Computed values

Formula	Symmetry	System	Method	Remark	Result
HfGe2SiO8	Cmmm, no. 65	-	DFT (PBEsol)	-	mean electronic relative permittivity 4.384; long-wavelength refractive index (mean over directions) 2.094
cadmium(II) selenide	-	slab model of the (110) surface, about 8 Å thick	DFT (PBEsol)	-	work function 5.02 eV
zinc blende hafnium monocarbide	-	indium replacing hafnium, 1 in 16	DFT-LDA	-	theoretical widest gap near the Fermi level 0.273 eV; theoretical gap between filled and empty levels 0.000 eV
ordered Cd0.2Zn0.8S(11-20) surface	R3m, no. 160	5.8 Å film	DFT (PBEsol)	-	mean distance to the nearest neighbour 2.289 Å; distance between the film's outermost nuclei 4.445 Å; shortest distance between two atoms 2.241 Å
NiCo2Fe3	P4/mmm, no. 123	-	MACE-MPA-0 (machine-learned potential)	-	lowest optical phonon at the zone centre (negative if imaginary) 134.5 cm⁻¹
Ti3NiSi4	Pm	As substituting for Si (next to 2 Ni, 3 Si and 4 Ti), 25% As	DFT (PBE)	-	density of states within about 0.4 eV of the Fermi level 0.612 states/eV per atom
ordered Hf0.5Zr0.5Se2	C2/m, no. 12	-	DFT-LDA	doubtful: it includes the strain energy of another functional's geometry	formation energy -1.33 eV per atom
dilithium metasilicate(110) surface	Cmc21, no. 36	9.2 Å film	DFT-LDA	-	theoretical band gap 4.41 eV